| crystal | space group | case | functional | result |
|---|---|---|---|---|
| trigonal InBN<sub>2</sub> | P3m1 | - | DFT (LDA) | lowest optical phonon at the zone centre (negative if imaginary) 190.2 cm⁻¹ |
| orthorhombic Sr<sub>2</sub>Zr<sub>2</sub>O<sub>3</sub>Te<sub>3</sub> | Pmmm | - | SevenNet-0 (machine-learned potential) | lowest optical phonon at the zone centre (negative if imaginary) -389.2 cm⁻¹ |
| h-MgO | - | 8 GPa | DFT-r2SCAN | lowest optical phonon at the zone centre (negative if imaginary) 309.8 cm⁻¹ |
| orthorhombic Cd<sub>3</sub>Se<sub>2</sub>Te | Cmc2<sub>1</sub> | - | DFT-PBEsol | lowest optical phonon at the zone centre (negative if imaginary) 30.73 cm⁻¹ |
| trigonal Ir<sub>2</sub>TlGe<sub>2</sub> | P-3m1 | - | DFT-PBEsol | lowest optical phonon at the zone centre (negative if imaginary) 18.33 cm⁻¹ |
| trigonal Ge<sub>3</sub>Si | P-3m1 | uniaxial strain ∥ [0001]: +0.8% | PET-OMAD-S (machine-learned potential) | lowest optical phonon at the zone centre (negative if imaginary) 51.33 cm⁻¹ |
| monoclinic CdHgBr<sub>4</sub> | C2/m | at the lattice parameters of CdHgCl<sub>4</sub> | PBE+D3(BJ) | lowest optical phonon at the zone centre (negative if imaginary) 36.99 cm⁻¹; mean electronic relative permittivity 5.336; long-wavelength refractive index (mean over directions) 2.310 |
| tetragonal Ir<sub>2</sub>Ag<sub>2</sub>AlAs | P4mm | - | PET-MAD-S 1.6 (machine-learned potential) | lowest optical phonon at the zone centre (negative if imaginary) 52.24 cm⁻¹ |